transition-state theory on r2SCAN+rVV10 predicts that the reaction Si-O + H2S → Si-SH + H-O of one molecule with one Si-O bond in non-crystalline La2Si2O7 (at one 1.61 Å bond between the attacked Si (bonded to 4 O) and the leaving O (bonded to 1 Si and 2 La, at 99° and 109° to the bond), selected for its low transition state) (remark: not checked against measurements; a learned potential made the glass; other bonds change too; the search is unsure in glasses with a metal; the attacked bond doesn't fully break; no tunnelling or back reaction) has a log₁₀ k_eff (effective rate per bond in s⁻¹, equilibrium with 1 bar gas, 400 °C) of -7.7 and a log₁₀ k_eff (effective rate per bond in s⁻¹, equilibrium with 1 bar gas, 900 °C) of -2.5.
transition-state theory on r2SCAN+rVV10 gives the reaction Si-O + NH3 → Si-NH2 + H-O of one molecule with one Si-O bond in non-crystalline CaMgSi2O6 (at one 1.62 Å bond picked for a low transition state, with the attacked Si bonded to 4 O, and the leaving O to 1 Si, 2 Mg and 1 Ca at angles of 77°, 96° and 147° to the bond) (remark: not checked against measurements; a learned potential made the glass; other bonds change too; the search is unsure in glasses with a metal; the highest of 3 saddles; rough, as the saddle's unstable mode wasn't resolved; the attacked bond doesn't fully break; no tunnelling or back reaction) a log₁₀ k_eff (effective rate per bond in s⁻¹, equilibrium with 1 bar gas, 400 °C) of -3.8 and a log₁₀ k_eff (effective rate per bond in s⁻¹, equilibrium with 1 bar gas, 900 °C) of -0.1.